DFT results

At the DFT (PBEsol) level, GdGa3O6 in Cm shows a mean distance from the Gd site to its 6 nearest neighbours of 2.262 Å.